CuY₂Mg₃ [R3̄m], neutral vacancy on the yttrium sublattice (V_{Y}), 24-atom cell, from the pure elements by LDA+SOC (remark: doubtful: it includes the strain energy of another functional's geometry) → formation energy 1.7 eV
BiHgCsF₆ [P312], neutral vacancy on the fluorine sublattice (V_{F}), 27-atom cell by PBE0 (remark: doubtful: the result may have an error that comes from the set-up or the analysis) → largest local spin magnetic moment μ_spin 0.245 μB